First-principles data

crystal	space group	system	functional	remark	result
Ga3PBi2	Imm2	-	DFT-PBEsol	-	atomic volume 27.3 Å³/atom
WTa2Ge2Si4	C2	-	DFT (LDA)	-	density of states N(E) averaged over approximately E_F ± 0.2 eV 0.311 states/eV per atom
Ga2Al4As3Sb3	Cm	+4.5% shear strain between [100] and [010]	BLYP	doubtful: the gap is so narrow that the bands may be crossed or inverted	calculated band gap 0.06 eV
orthorhombic GaIn2P3	Imm2	-	DFT-PBEsol	-	wavenumber of the lowest-lying optical phonon at the Brillouin zone centre (negative if imaginary) 67.22 cm^-1